polar o-HfO2 with 3.12% of the cations replaced by Mg and 1.56% of the O sites left vacant as compensation, (111) film with ε_xx = ε_yy = +2% in the film plane, one quasirandom Hf31MgO63 supercell, monodomain, index 1 for the long axis, index 3 for the polarization direction relative to fluorite
functional: DFT-r2SCAN
remark: not checked against measurements
piezoelectric stress constant e33: -1.37 C/m²
piezoelectric stress constant e31: -2.95 C/m²
piezoelectric stress constant e32: -1.74 C/m²
piezoelectric stress constant e15: -0.50 C/m²
piezoelectric stress constant e24: 0.53 C/m²

Be/Hf co-substituted wurtzite AlN with cation-site fractions of 16.7% Be and 16.7% Hf, zero stress, one Al32Be8Hf8N48 special quasirandom structure (SQS), single-domain
functional: DFT-HSE06
remark: not checked against measurements
piezoelectric stress constant e33: 2.52 C/m²
piezoelectric stress constant e31: -0.49 C/m²
piezoelectric stress constant e15: -0.10 C/m²
e31,eff of a substrate-clamped thin film: -1.73 C/m²

wurtzite AlN with Ca on 18.8% of the cation sites and compensating vacancies on 6.25% of the N sites, zero stress, one Al39Ca9N45 special quasirandom structure (SQS), single-domain
functional: DFT-HSE06
remark: not checked against measurements
piezoelectric stress constant e33: 1.23 C/m²
piezoelectric stress constant e31: -0.51 C/m²
piezoelectric stress constant e15: -0.31 C/m²
e31,eff of a substrate-clamped thin film: -1.04 C/m²

wurtzite AlN with Mg on 4.17% of the cation sites and Ti on 4.17% of the cation sites, stress-free, one quasi-random Al44Mg2Ti2N48 cell, single domain
functional: DFT-PBEsol
remark: not checked against measurements
piezoelectric stress constant e33: 1.69 C/m²
piezoelectric stress constant e31: -0.63 C/m²
piezoelectric stress constant e15: -0.32 C/m²
e31,eff of a substrate-clamped thin film: -1.21 C/m²

ZnO (wurtzite), Cd content 25% of cation sites, (0001) layer biaxially strained by +1%, one quasi-random Zn36Cd12O48 structure, one polar domain
functional: DFT-r2SCAN
remark: not checked against measurements
piezoelectric stress constant e33: 1.54 C/m²
piezoelectric stress constant e31: -0.57 C/m²
piezoelectric stress constant e15: -0.47 C/m²
e31,eff of a substrate-clamped thin film: -1.55 C/m²

ZrO2 in the polar orthorhombic (Pca2₁) phase with anion-site N (3.12%) and compensating vacancies on 1.56% of the O sites, monodomain (001) film under -2% biaxial epitaxial strain, Zr32O61N2 cell, long axis along 1, polarization (relative to fluorite) along 3
functional: r2SCAN+rVV10
remark: not checked against measurements; functionals disagree widely
piezoelectric stress constant e33: -0.61 C/m²

Sr/Hf co-substituted wurtzite GaN with cation-site fractions of 12.5% Sr and 12.5% Hf, zero stress, one Ga36Sr6Hf6N48 special quasirandom structure (SQS), single-domain
functional: DFT-HSE06
remark: not checked against measurements
piezoelectric stress constant e33: 0.92 C/m²
piezoelectric stress constant e31: -0.40 C/m²
piezoelectric stress constant e15: -0.27 C/m²
e31,eff of a substrate-clamped thin film: -0.76 C/m²

polar o-Hf0.5Zr0.5O2 with 6.25% of the cations replaced by Y and 1.56% of the O sites left vacant as compensation, (111) film with ε_xx = ε_yy = 0% in the film plane, one quasirandom Hf15Zr15Y2O63 supercell, monodomain, index 1 for the long axis, index 3 for the polarization direction relative to fluorite
functional: DFT-r2SCAN
remark: not checked against measurements
piezoelectric stress constant e33: -1.18 C/m²
piezoelectric stress constant e31: -1.49 C/m²
piezoelectric stress constant e32: -1.51 C/m²
piezoelectric stress constant e15: -0.23 C/m²
piezoelectric stress constant e24: 0.66 C/m²

Ca/Hf co-substituted wurtzite GaN with cation-site fractions of 16.7% Ca and 16.7% Hf, (0001) layer biaxially strained by +2%, one quasi-random Ga32Ca8Hf8N48 structure, one polar domain
functional: DFT (LDA)
remark: not checked against measurements
piezoelectric stress constant e33: 2.06 C/m²
piezoelectric stress constant e31: -0.43 C/m²
piezoelectric stress constant e15: -0.19 C/m²
e31,eff of a substrate-clamped thin film: -1.62 C/m²

GaN (wurtzite), In content 16.7% of cation sites, (0001) layer biaxially strained by -1%, one quasi-random Ga40In8N48 structure, one polar domain
functional: DFT (LDA)
remark: not checked against measurements
piezoelectric stress constant e33: 0.79 C/m²
piezoelectric stress constant e31: -0.60 C/m²
piezoelectric stress constant e15: -0.40 C/m²
e31,eff of a substrate-clamped thin film: -0.81 C/m²

AlN (wurtzite), La content 33.3% of cation sites, zero stress, one Al32La16N48 special quasirandom structure (SQS), single-domain
functional: DFT-r2SCAN
remark: not checked against measurements
piezoelectric stress constant e33: 1.08 C/m²
piezoelectric stress constant e31: -0.79 C/m²
piezoelectric stress constant e15: -0.77 C/m²
e31,eff of a substrate-clamped thin film: -1.25 C/m²

polar o-HfO2 with 6.25% of the cations replaced by Gd and 1.56% of the O sites left vacant as compensation, (001) film with ε_xx = ε_yy = +3% in the film plane, one quasirandom Hf30Gd2O63 supercell, monodomain, index 1 for the long axis, index 3 for the polarization direction relative to fluorite
functional: DFT-PBEsol
remark: not checked against measurements
piezoelectric stress constant e33: -2.65 C/m²
piezoelectric stress constant e31: -4.51 C/m²
piezoelectric stress constant e32: -2.47 C/m²
piezoelectric stress constant e15: -0.88 C/m²
piezoelectric stress constant e24: 0.23 C/m²

Zn/Ge co-substituted wurtzite GaN with cation-site fractions of 8.33% Zn and 8.33% Ge, zero stress, one Ga40Zn4Ge4N48 special quasirandom structure (SQS), single-domain
functional: DFT-r2SCAN
remark: not checked against measurements
piezoelectric stress constant e33: 0.68 C/m²
piezoelectric stress constant e31: -0.41 C/m²
piezoelectric stress constant e15: -0.27 C/m²
e31,eff of a substrate-clamped thin film: -0.57 C/m²

Mg/Si co-substituted wurtzite Al0.75Sc0.25N with cation-site fractions of 2.08% Mg and 2.08% Si, zero stress, one Al34Sc12SiMgN48 special quasirandom structure (SQS), single-domain
functional: DFT-r2SCAN
remark: not checked against measurements
piezoelectric stress constant e33: 2.10 C/m²
piezoelectric stress constant e31: -0.67 C/m²
piezoelectric stress constant e15: -0.27 C/m²
e31,eff of a substrate-clamped thin film: -1.71 C/m²

polar o-Hf0.5Zr0.5O2 with 12.5% of the cations replaced by Dy and 3.12% of the O sites left vacant as compensation, no applied stress, random alloy modelled by one Hf14Zr14Dy4O62 SQS, single-domain, axis convention: 1 the longest axis, 3 parallel to P on the fluorite-referenced branch
functional: DFT-PBEsol
remark: not checked against measurements; functionals disagree widely
piezoelectric stress constant e33: -0.65 C/m²

Zn/Ge co-substituted wurtzite AlN with cation-site fractions of 4.17% Zn and 4.17% Ge, zero stress, one Al44Zn2Ge2N48 special quasirandom structure (SQS), single-domain
functional: DFT-PBEsol
remark: not checked against measurements
piezoelectric stress constant e33: 1.51 C/m²
piezoelectric stress constant e31: -0.62 C/m²
piezoelectric stress constant e15: -0.34 C/m²
e31,eff of a substrate-clamped thin film: -1.06 C/m²

Al–Y co-doped polar o-phase ZrO2 (Pca2_1) with Al on 6.25% and Y on 6.25% of cation sites, compensated by vacancies on 3.12% of O sites, no applied stress, random alloy modelled by one Zr28Al2Y2O62 SQS, single-domain, axis convention: 1 the longest axis, 3 parallel to P on the fluorite-referenced branch
functional: DFT (LDA)
remark: not checked against measurements; a more distorted form of the stress-free polar phase is lower
piezoelectric stress constant e33: -2.19 C/m²
piezoelectric stress constant e31: -1.17 C/m²
piezoelectric stress constant e32: -1.56 C/m²
piezoelectric stress constant e15: -0.12 C/m²
piezoelectric stress constant e24: 0.85 C/m²

polar orthorhombic (Pca21) ZrO2 with Ge on 6.25% of the cation sites, (111) film with ε_xx = ε_yy = +1% in the film plane, one quasirandom Zr30Ge2O64 supercell, monodomain, index 1 for the long axis, index 3 for the polarization direction relative to fluorite
functional: DFT-PBEsol
remark: not checked against measurements
piezoelectric stress constant e33: -1.81 C/m²
piezoelectric stress constant e31: -2.44 C/m²
piezoelectric stress constant e32: -2.09 C/m²
piezoelectric stress constant e15: -0.46 C/m²
piezoelectric stress constant e24: 0.92 C/m²

wurtzite GaN with Li on 2.08% of the cation sites and Ti on 4.17% of the cation sites, stress-free, one quasi-random Ga45Ti2LiN48 cell, single domain
functional: DFT-r2SCAN
remark: not checked against measurements
piezoelectric stress constant e33: 0.76 C/m²
piezoelectric stress constant e31: -0.39 C/m²
piezoelectric stress constant e15: -0.26 C/m²
e31,eff of a substrate-clamped thin film: -0.59 C/m²

wurtzite GaN with Sc on 25% of the cation sites, stress-free, one quasi-random Ga36Sc12N48 cell, single domain
functional: r2SCAN+rVV10
remark: not checked against measurements
piezoelectric stress constant e33: 1.52 C/m²
piezoelectric stress constant e31: -0.53 C/m²
piezoelectric stress constant e15: -0.27 C/m²
e31,eff of a substrate-clamped thin film: -1.21 C/m²

polar orthorhombic (Pca21) ZrO2 with La on 3.12% of the cation sites, Al on 3.12% of the cation sites and compensating vacancies on 1.56% of the O sites, stress-free, one quasi-random Zr30LaAlO63 cell, single domain, axis 1 the long one and 3 along the polarization as counted from fluorite
functional: DFT-PBEsol
remark: not checked against measurements
piezoelectric stress constant e33: -1.67 C/m²
piezoelectric stress constant e31: -1.37 C/m²
piezoelectric stress constant e32: -1.89 C/m²
piezoelectric stress constant e15: -0.20 C/m²
piezoelectric stress constant e24: 0.63 C/m²

Na/Ga co-substituted wurtzite ZnO with cation-site fractions of 8.33% Na and 8.33% Ga, zero stress, one Zn40Na4Ga4O48 special quasirandom structure (SQS), single-domain
functional: r2SCAN+rVV10
remark: not checked against measurements
piezoelectric stress constant e33: 1.35 C/m²
piezoelectric stress constant e31: -0.60 C/m²
piezoelectric stress constant e15: -0.49 C/m²
e31,eff of a substrate-clamped thin film: -1.36 C/m²

polar o-Hf0.5Zr0.5O2 with 9.38% of the cations replaced by Sr and 4.69% of the O sites left vacant as compensation, no applied stress, random alloy modelled by one Zr15Hf14Sr3O61 SQS, single-domain, axis convention: 1 the longest axis, 3 parallel to P on the fluorite-referenced branch
functional: DFT-PBEsol
remark: not checked against measurements
piezoelectric stress constant e33: -1.13 C/m²
piezoelectric stress constant e31: -0.48 C/m²
piezoelectric stress constant e32: -1.02 C/m²
piezoelectric stress constant e15: 0.14 C/m²
piezoelectric stress constant e24: 0.64 C/m²

ZnO (wurtzite), Ca content 25% of cation sites, (0001) layer biaxially strained by +1%, one quasi-random Zn36Ca12O48 structure, one polar domain
functional: DFT-r2SCAN
remark: not checked against measurements
piezoelectric stress constant e33: 1.85 C/m²
piezoelectric stress constant e31: -0.56 C/m²
piezoelectric stress constant e15: -0.37 C/m²
e31,eff of a substrate-clamped thin film: -1.92 C/m²

ZnO (wurtzite), Sr content 4.17% of cation sites, zero stress, one Zn46Sr2O48 special quasirandom structure (SQS), single-domain
functional: r2SCAN+rVV10
remark: not checked against measurements
piezoelectric stress constant e33: 1.36 C/m²
piezoelectric stress constant e31: -0.65 C/m²
piezoelectric stress constant e15: -0.53 C/m²
e31,eff of a substrate-clamped thin film: -1.41 C/m²

polar orthorhombic (Pca21) HfO2 with Ce on 12.5% of the cation sites, (111) film with ε_xx = ε_yy = -2% in the film plane, one quasirandom Hf28Ce4O64 supercell, monodomain, index 1 for the long axis, index 3 for the polarization direction relative to fluorite
functional: DFT (LDA)
remark: not checked against measurements
piezoelectric stress constant e33: -1.98 C/m²
piezoelectric stress constant e31: -0.84 C/m²
piezoelectric stress constant e32: -1.33 C/m²
piezoelectric stress constant e15: 0.03 C/m²
piezoelectric stress constant e24: 0.82 C/m²

polar orthorhombic (Pca21) HfO2 with Ni on 6.25% of the cation sites and compensating vacancies on 3.12% of the O sites, stress-free, one quasi-random Hf30Ni2O62 cell, single domain, axis 1 the long one and 3 along the polarization as counted from fluorite
functional: DFT-PBEsol
remark: not checked against measurements
piezoelectric stress constant e33: -0.86 C/m²
piezoelectric stress constant e31: -0.97 C/m²
piezoelectric stress constant e32: -1.07 C/m²
piezoelectric stress constant e15: -0.08 C/m²
piezoelectric stress constant e24: 0.62 C/m²

GaN (wurtzite), In content 50% of cation sites, zero stress, one Ga24In24N48 special quasirandom structure (SQS), single-domain
functional: r2SCAN+rVV10
remark: not checked against measurements
piezoelectric stress constant e33: 1.08 C/m²
piezoelectric stress constant e31: -0.54 C/m²
piezoelectric stress constant e15: -0.38 C/m²
e31,eff of a substrate-clamped thin film: -0.90 C/m²

Y–Ga co-doped polar o-phase Hf0.5Zr0.5O2 (Pca2_1) with Y on 3.12% and Ga on 3.12% of cation sites, compensated by vacancies on 1.56% of O sites, no applied stress, random alloy modelled by one Hf15Zr15YGaO63 SQS, single-domain, axis convention: 1 the longest axis, 3 parallel to P on the fluorite-referenced branch
functional: DFT-HSE06
remark: not checked against measurements
piezoelectric stress constant e33: -1.10 C/m²
piezoelectric stress constant e31: -1.67 C/m²
piezoelectric stress constant e32: -1.38 C/m²
piezoelectric stress constant e15: -0.24 C/m²
piezoelectric stress constant e24: 0.62 C/m²

polar o-Hf0.5Zr0.5O2 with 12.5% of the cations replaced by Er and 3.12% of the O sites left vacant as compensation, no applied stress, random alloy modelled by one Hf14Zr14Er4O62 SQS, single-domain, axis convention: 1 the longest axis, 3 parallel to P on the fluorite-referenced branch
functional: DFT (LDA)
remark: not checked against measurements; functionals disagree widely
piezoelectric stress constant e33: -0.76 C/m²

wurtzite AlN with Ga on 16.7% of the cation sites and La on 16.7% of the cation sites, stress-free, one quasi-random Al32Ga8La8N48 cell, single domain
functional: r2SCAN+rVV10
remark: not checked against measurements
piezoelectric stress constant e33: 1.17 C/m²
piezoelectric stress constant e31: -0.53 C/m²
piezoelectric stress constant e15: -0.52 C/m²
e31,eff of a substrate-clamped thin film: -0.91 C/m²

Al0.83Sc0.17N (wurtzite), In content 8.33% of cation sites, zero stress, one Al36Sc8In4N48 special quasirandom structure (SQS), single-domain
functional: DFT (LDA)
remark: not checked against measurements
piezoelectric stress constant e33: 1.98 C/m²
piezoelectric stress constant e31: -0.71 C/m²
piezoelectric stress constant e15: -0.35 C/m²
e31,eff of a substrate-clamped thin film: -1.65 C/m²